## RbMnP$_2$O$_7$ (P2$_1$/c), (100) surface, top layer O, then PO and 2 O, from the bulk band edges
r2SCAN+U results
electron affinity: 7.53 eV

## ordered Ga$_{0.5}$Al$_{1.5}$O$_3$ (P$\bar{1}$)
r2SCAN with HSE06 band edges results
n type limit below conduction band: 0.46 eV

## c-Si, $\mathrm{Au_{Si}}$-$\mathrm{N_{Si}}$ associate
HSE06 results
remark: another spin is within 0.1 eV
net spin moment (charge 0): 2 μB

## MoO$_3$-II (P2$_1$/m), neutral $\mathrm{V_{O}}$ defect, site 2e at 0.6 0.25 0.18, O-rich
r2SCAN+rVV10 results
change of net moment: 0.0 μB

## Sb2SeS2 (Pnma), Se vacancy
r2SCAN+rVV10 with HSE06 band edges results
remark: further charges may be stable; By its imaginary polar vibration the perfect crystal would distort at 0 K, and these numbers are for the undistorted form
zero phonon line (electron capture at charge +2): 0.41 eV
relaxation energy (electron capture at charge +2): 0.47 eV
mean phonon energy (electron capture at charge +2): 12 meV
lower bound on the Huang Rhys factor (electron capture at charge +2): 38.9
classical barrier to nonradiative capture (electron capture at charge +2): 0.00 eV

## zinc-blende ZnSe, Si–vacancy pair moving on the Zn sublattice, neutral
HSE06 results
migration barrier (in all three dimensions): 2.24 eV
top of the highest hop in which the guest moves: 2.24 eV

## Cu$_2$Ga$_2$Se$_3$S (C2), (11$\bar{1}$) surface, top layer CuGaSeS, then GaSe$_2$, from the bulk band edges
r2SCAN results
electron affinity: 4.42 eV

## 211 MAX phase V$_2$AlC, (10$\bar{1}$0) surface, top layer Al (out of V$_2$Al), then 2 V (out of V$_2$Al) and 2 C
r2SCAN results
tensile surface stress averaged over directions: 1.4 N/m

## Ba$_3$SrCa$_2$Te$_6$ (C2/m), (100) surface, top layer Te, then BaCaTe
r2SCAN+rVV10 results
outer atoms move out from slab middle (Te): 0.00 Å

## MoSeS (P$\bar{3}$m1), $\mathrm{H_{i}}$ defect, in the growth that favours it most
r2SCAN+rVV10 with HSE06 band edges results
remark: further charges may be stable
formation energy with Fermi level at valence band top (charge +1): 1.21 eV
formation energy with Fermi level at valence band top (charge -1): 3.39 eV

## zinc-blende InP (F$\bar{4}$3m), $\mathrm{N_{P}}$-$\mathrm{V_{In}}$ associate
HSE06 results
remark: N_P–v_In(+1) can rearrange into a lower defect; the host may rearrange around N_P–v_In(+1); N_P–v_In can rearrange into a lower defect
net spin moment (charge +1): 0 μB

## RhAsO4 (I41md), (101) surface, ending in O over RhO2
r2SCAN results
work function: 6.67 eV